Simulation summary

Calculations on the calcium titanium rhodium boride Ca2TiRh5B2 (P4/mbm) with r2SCAN yield a unscreened plasma energy of free electrons of 3.33 eV, a least unscreened plasma energy over polarisations of 3.24 eV, a lowest plasmon of 12.92 eV, a sunlight absorbed by an opaque piece of 47 %, a daylight through a 10 nm film of 25 % and a width of hyperbolic range of 0.00 eV.

Calculations on La2Ni4CuGa3 (P-4m2) with r2SCAN yield a unscreened plasma energy of free electrons of 4.25 eV, a least unscreened plasma energy over polarisations of 3.04 eV, a lowest plasmon of 13.40 eV, a plasmonic quality −ε1/ε2 at 633 nm of 0.43, a sunlight absorbed by an opaque piece of 37 % and a daylight through a 10 nm film of 27 %.